{"compound": "Y₃ThSb₄", "space_group": "Cmmm", "method": "r2SCAN+rVV10", "volume [Å³ per atom]": 30}
{"compound": "Mn2Co3Ge", "space_group": "P-3m1", "method": "r²SCAN", "shear modulus G [GPa]": 116, "Young's modulus E [GPa]": 293}
{"compound": "AgMg2InSe4", "space_group": "Cm", "method": "HSE", "calculated smallest direct band-gap energy E_g,dir [eV]": 1.14, "calculated electronic band gap E_g with SOC included [eV]": 1.12}
{"compound": "Zr5ZnSb3", "space_group": "P63/mcm", "method": "r²SCAN", "ΔH_f [eV atom⁻¹]": -0.8}
{"compound": "Ca₁₀AlTi₈TaSi₁₀O₅₀", "space_group": "P1̄", "method": "HSE", "calculated E_g [eV]": 4.5}
{"compound": "PtZnGa", "space_group": "P4₂/mmc", "method": "r²SCAN", "D_calc [g/cm^3]": 10.60, "signed distance to the hull of all other phases (positive above) [meV per atom]": 32, "cohesive energy per atom [eV atom⁻¹]": 3.87, "DOS at E_F [per eV per atom]": 0.37}
{"compound": "Hf₂CoAl₈", "space_group": "P4/mmm", "method": "r²SCAN", "average vacancy-set energy [eV]": 0.97}
{"compound": "LiCuTe", "space_group": "F-43m", "method": "r2SCANh", "calculated E_g [eV]": 2.0}
{"compound": "Sr6BiAl(BO3)6", "space_group": "R-3", "method": "r²SCAN", "ε_elec from r2SCAN": 3.18}
{"compound": "Sc₆AuZn₅", "space_group": "Cmmm", "method": "r²SCAN", "calculated E_g [eV]": 0.0}
{"compound": "Hf4Zr3N8", "space_group": "C2/m", "method": "r²SCAN", "total magnetic moment per atom [μB/atom]": 0.0}
{"compound": "(110)-oriented Sr₂MgTeO₆ surface", "space_group": "C2/m", "method": "HSE06, as a correction to r2SCAN+rVV10", "remark": "about 2.4 eV more on a face of like energy", "ionization energy of the lowest-energy surface (HSE06) [eV]": 5.33, "HSE06 electron affinity [eV]": 0.31}